First-principles data

La6Ge2PTe3 (C2/m) by r2SCAN+rVV10 -> calculated band gap with SOC 0.00 eV
Rb4TlLa3S8 (R-3m) by HSE06 -> calculated band gap with SOC 1.17 eV
TiTa2Mo (Immm) by r²SCAN -> calculated band gap with SOC 0.00 eV
Ni14PtSn (Amm2) by r²SCAN -> calculated band gap with SOC 0.00 eV